First-principles data

formula, symmetry, theory, result
rhombohedral SrLa2TaO6, "R-3, no. 148", PBEsol, E_f -3.1 eV atom⁻¹
HgZn3Se4, I-42m, r2SCAN, Hill shear modulus 25.07 GPa; Young's modulus E in the Hill approximation 66.25 GPa; elastic stiffness coefficient c11 82.57 GPa; elastic stiffness coefficient c12 51.65 GPa; elastic stiffness coefficient c13 51.50 GPa